orthorhombic FeSbO4 (space group Cmmm) was studied in LDA+U, where its largest spin moment on one atom equals 4.297 μB.

Within r2SCAN, monoclinic Ni2Cl5F3 (space group Cm) (remark: not the ground state; doubtful) is found to have a largest spin moment on one atom of 1.595 μB.

trigonal RbNiAsF6 (space group P3) was studied in PBEsol0, where its largest spin moment on one atom equals 1.764 μB.

NiPtF6 (space group R-3) (+1.5% biaxial strain in the (10-10) plane) was studied in PBEsol+U, where its largest spin moment on one atom equals 1.797 μB.